Computed values

r2SCAN+SOC run on MgYAu2Zn2 (P-3m1), cadmium-on-zinc substitution, 1-in-12 replacement finished: DOS near EF (about ±0.4 eV) = 0.424 states/eV per atom
AM05 run on ZrP (R3m), Sb substituting for P (site 2 of 2), 1 in 14 finished: DOS near EF (about ±0.4 eV) = 0.343 states/eV per atom
r2SCAN meta-GGA run on IrPt6Pd (P4/mmm), neutral iridium-site vacancy, periodic cell with 32 atoms finished: DOS near EF (about ±0.4 eV) = 1.380 states/eV per atom
DFT (PBEsol) run on VTa2Si2 (P4/mbm) finished: DOS near EF (about ±0.4 eV) = 0.637 states/eV per atom